Task: estimate the DFT (r2SCAN) result for CsNO3 (space group Pmmn).
Answer: N quadrupolar coupling magnitude 0.105 MHz and N NQR frequency ν_NQR (highest line) 0.080 MHz